YRu2AsP (Fmm2) was studied in r²SCAN, where its mean atomic volume equals 16.5 Å3/atom.
Within PBEsol, Cl_S in Mg2Cd2STe3 (Pm, No. 6) (1 in 4) is found to have an a-axis length of 7.731 Å, a cell length b of 4.521 Å, a length of lattice vector c of 7.693 Å, an average distance from the impurity site to the 4 nearest atoms of 2.984 Å and a relative change in volume per atom of 2.630 %.